Calculated properties

We ran HSEsol on Zn replacing Mo (Zn_{Mo}) in Mo₂Ga₂C (No. 194) (1 in 16) and found that its density of states N(E) averaged over approximately E_F ± 0.4 eV is 0.249 states/eV per atom. When MgPd₆Ga₈ (No. 148) is calculated with r2SCAN, the density of states N(E) averaged over approximately E_F ± 0.4 eV is 0.260 states/eV per atom. We ran r2SCAN+SOC on Zn substituting for Mg (next to 4 Au, 4 Ir and 6 Mg) in Mg3IrAu2 (P4/mmm) (1 in 12) and found that its density of states N(E) averaged over approximately E_F ± 0.4 eV is 0.299 states/eV per atom. When a neutral Y-on-Zn antisite in Y2FeZnC (P4/mmm) (30-atom cell) is calculated with r2SCAN+rVV10, the density of states N(E) averaged over approximately E_F ± 0.4 eV is 0.537 states/eV per atom, the spin polarization near E_F is -15.61 % and the maximum site-projected spin moment is 1.411 μ_B. We ran HISS on a neutral C monovacancy (V_{C}) in Ti₃PtC₂ (No. 194) (48-atom cell) and found that its density of states N(E) averaged over approximately E_F ± 0.4 eV is 0.373 states/eV per atom. We ran PBEsol on Ta₂V₄RhNi (No. 6) and found that its density of states N(E) averaged over approximately E_F ± 0.4 eV is 1.061 states/eV per atom, its arithmetic mean of the Voigt and Reuss shear moduli is 102.0 GPa, its Young's modulus E in the Hill approximation is 265.6 GPa, its highest Γ-point phonon frequency of the simulation cell is 348.9 cm-1, its E_mix (ref. V₆RhNi and Ta₆RhNi, both Pm3̄) is 33.46 meV per atom and its Poisson's ratio (Voigt–Reuss–Hill average) is 0.303. We ran PBEsol on Sc substituting for W in WAlO4 (Cmmm) (1 in 4) (remark: doubtful: the average over energy may be far from the value at the Fermi level itself, and can even change the other way) and found that its density of states N(E) averaged over approximately E_F ± 0.4 eV is 0.123 states/eV per atom. When a neutral U vacancy in UPdGa (P31m) (27-atom cell) is calculated with PBEsol, the density of states N(E) averaged over approximately E_F ± 0.4 eV is 1.802 states/eV per atom, the spin polarization near E_F is 61.78 %, the net spin magnetic moment per cell is 16.4 μ_B and the maximum site-projected spin moment is 1.838 μ_B. We ran MS0 on Ga replacing Au (Ga_{Au}) in AuAl (No. 62) (6.25% Ga) (remark: doubtful: the cells may differ in a second way, such as a distortion that only some of them made, so their differences needn't come from the stated change) and found that its density of states N(E) averaged over approximately E_F ± 0.4 eV is 0.215 states/eV per atom. We ran r2SCAN on Hf replacing Ca (Hf_{Ca}) (next to 6 Ba and 6 Ca) in Ba₂Ca₇ (No. 162) (14.3% Hf) and found that its density of states N(E) averaged over approximately E_F ± 0.4 eV is 1.474 states/eV per atom. When Sc₂Mn₂CSi₂ (No. 139) is calculated with HSE06, the density of states N(E) averaged over approximately E_F ± 0.4 eV is 0.423 states/eV per atom, the spin polarization near E_F is 31.06 % and the maximum site-projected spin moment is 1.715 μ_B. When Cr₂Rh₃ (No. 139) is calculated with PBEsol, the density of states N(E) averaged over approximately E_F ± 0.4 eV is 1.049 states/eV per atom.